Ta3B2 (#127), hydrogen in an interstitial position (H_i) / DFT (r2SCAN) / H binding energy (one added atom): -0.16 eV / partial atomic volume of a single added H atom: 2.3 Å3 / ΔM_tot of the cell on adding one H atom: 0.00 μ_B
RbPO2NH (R-3) / DFT (r2SCAN) / D_calc: 3.16 g/cm^3 / energy relative to the most stable decomposition products: -39 meV/atom / cohesive energy Ec: 4.50 eV per atom
Pt3Se4(0001) (#166) / RPBE (remark: on the first side of (0001), nearest to Se) / dissociative adsorption barrier of gas-phase CO2 (RPBE): 3.58 eV / RPBE energy of CO2 fragments coadsorbed on neighboring sites: 2.76 eV / ETS for CO2 dissociation in RPBE: 3.58 eV
molybdenum hemicarbide (#60), beryllium in an interstitial position (Be_i) / DFT (r2SCAN) / Be binding energy (one added atom): -1.64 eV / partial atomic volume of a single added Be atom: 7.2 Å3 / ΔM_tot of the cell on adding one Be atom: 0.00 μ_B
β-tantalum heminitride / DFT (PBEsol) / volume: 13.1 Å3/atom
barium metavanadate (#62) / DFT (r2SCAN) / volume: 13.7 Å3/atom
RuGe2 (#64) / DFT (r2SCAN) / bulk modulus B: 147 GPa
Ca3InP3 (#62) / hybrid DFT (HSE06) / theoretical smallest direct gap: 1.67 eV / theoretical E_gap with SO coupling: 1.66 eV